O/Os(0001) after exposure to 100 L of O2 at 300 K
functional: BEEF-vdW (VASP)
adsorption energy of the last O atoms: -1.65 eV
mean O adsorption energy: -2.03 eV

O/Ru(1 ML)/Re(0001) (300 L O2 dosed at 600 K)
functional: the mean of r2SCAN and BEEF-vdW
remark: a saddle wasn't confirmed
adsorption energy of the last O atoms: -1.99 eV
mean O adsorption energy: -2.53 eV